Calculated properties

With r²SCAN+U, we obtain for the sodium barium chromium fluoride Na$_2$Ba$_3$Cr$_4$F$_{20}$ [P2$_1$/c] an E_above_hull of 0.0 meV per atom and a D$_{calc}$ of 4.27 g/cc.
With r²SCAN, we obtain for Sr2NiIr3Sn4 [P-4m2] a reflectivity (450 nm) of 49 %, a reflectivity (550 nm) of 56 %, a reflectivity (633 nm) of 58 % and a reflectivity (650 nm) of 58 %.
Calculations on the zirconium tin selenide Zr$_4$SnSe$_8$ [R$\bar{3}$m] with r²SCAN+rVV10 yield a product of resistivity and electron mean free path along the least favourable axis of 813 ×10⁻¹⁶ Ω m².
With r²SCAN, we obtain for the barium tungsten nitride Ba$_2$W$_2$N$_5$ [C2/m] a second-order elastic constant C$_{46}$ of 16.1 GPa.
Calculations on WNi4Ru [F-43m] with r²SCAN yield a W atomic magnetic moment μ(W) of -0.10 μB, a Ni atomic magnetic moment μ(Ni) of 0.44 μB and a Ru atomic magnetic moment μ(Ru) of 0.53 μB.
With r²SCAN+rVV10, we obtain for NH$_4$PO$_2$F$_2$ [Pnma] a D$_{calc}$ of 2.06 g/cc.
Calculations on the potassium cerium plutonium sulfide K$_4$Ce$_3$PuS$_8$ [R$\bar{3}$m] with r²SCAN+rVV10 shifted to the HSE06 gap yield a real part of the refractive index at 589 nm with the electric field perpendicular to c of 2.17 and a refractive index at 589 nm for light polarized along c of 2.00.
With r²SCAN shifted to the HSE06 gap, we obtain for the rubidium scandium oxide Rb$_2$Sc$_4$O$_7$ [P$\bar{3}$1m] a direct absorption onset at α = 1 μm⁻¹ of 6.27 eV, a computed absorption onset energy minus bandgap of 0.28 eV, a direct absorption onset at α = 10 μm⁻¹ of 6.52 eV, a direct optical absorption coefficient α at λ = 589 nm of 0.00 per μm and an ideal solar cell efficiency for a 0.5 μm thick absorber with direct absorption only of 0.0 %.
Calculations on PbBiO2Cl [Cmcm] with r²SCAN yield an average Bader volume per Pb atom of 22.1 Å3, an average Bader volume per Bi atom of 20.5 Å3, an average Bader volume per O atom of 13.4 Å3 and an average Bader volume per Cl atom of 29.4 Å3.
Calculations on the chromium molybdenum fluoride Cr$_2$MoF$_8$ [C2/m] with r²SCAN+U yield a spin polarization of the current of 100 %.
With r²SCAN, we obtain for the terbium iron nitride Tb$_2$Fe$_{17}$N$_3$ [R$\bar{3}$m] a density of electronic states at ε$_F$ of 0.41 per eV per atom.
With r²SCAN, we obtain for the lanthanum magnesium indium oxide LaMgIn$_4$O$_8$ [R3m] a nearest-neighbour Mg–O distance of 2.12 Å, a nearest-neighbour In–O distance of 2.17 Å and a nearest-neighbour La–O distance of 2.27 Å.